Task: estimate the r2SCAN result for Si substituting for In (site 2 of 2) in Y3InO6 (space group R-3) (1 in 4).
Answer: lattice constant a 9.453 Å, lattice constant c 10.98 Å, mean distance from the doped site to its 6 nearest neighbours 1.860 Å and change in volume per atom -2.160 %

Task: estimate the PET-OMat-S (machine-learned potential) result for a (100) slab of SrPdZnGa2 (space group I-4m2) (4.4 Å film).
Answer: surface energy 0.72 J/m²